When ordered In₀.₄Ga₀.₄Al₀.₂Sb (C222₁, No. 20) ((001) plane strained biaxially by -0.5%) is calculated with r²SCAN, the volume per atom is 31.3 A^3/atom.
When CoNi₁₂Au₃ (P4/mmm, No. 123) is calculated with vdW-DF2, the volume per atom is 13.4 A^3/atom.
When Ba3Fe2O5 (Immm) is calculated with PBEsol, the volume per atom is 15.9 A^3/atom.
When NaLaPb₂O₆ (P4/mmm, No. 123) is calculated with PBEsol, the volume per atom is 14.9 A^3/atom.
When NiSnCl6 (R-3) is calculated with optB88-vdW, the volume per atom is 22.4 A^3/atom.
When CrCu₂ (I4/mmm, No. 139) is calculated with MS2 (remark: not the ground state; doubtful), the volume per atom is 11.1 A^3/atom.
When In₄Al₂NAs₅ (P3m1, No. 156) is calculated with PET-OMat-S (machine-learned potential), the volume per atom is 25.1 A^3/atom.
When LaMn₂Si₂N (Cmmm, No. 65) is calculated with MACE-MPA-0 (machine-learned potential), the volume per atom is 14.3 A^3/atom.
We ran HSE06+D3 on La₂SnBr₂ (R3̄m, No. 166) ((0001) plane strained biaxially by +1%) and found that its volume per atom is 36.7 A^3/atom.
We ran PBEsol on Nb₃Ga₄ (Immm, No. 71) and found that its volume per atom is 16.1 A^3/atom.
We ran r²SCAN on Ba₂InSbP (P2₁/m, No. 11) (at a pressure of 2 GPa) and found that its volume per atom is 34.1 A^3/atom.
We ran HSE06 on CaTiSeO₆ (P312, No. 149) and found that its volume per atom is 12.0 A^3/atom.
We ran PBEsol on BaFeSbO₆ (P312, No. 149) (AFM, alternating (0001) planes) and found that its volume per atom is 14.5 A^3/atom.
We ran PET-OMAD-S (machine-learned potential) on Nb₇Ni₆ mu phase (under uniaxial strain of -2% in the [11̄00] direction) and found that its volume per atom is 14.0 A^3/atom.
When La₆PAs₅ (C2/m, No. 12) is calculated with PBEsol, the volume per atom is 28.2 A^3/atom.
When LiTmNiSn (F4̄3m, No. 216) is calculated with PET-OMat-S (machine-learned potential), the volume per atom is 17.1 A^3/atom.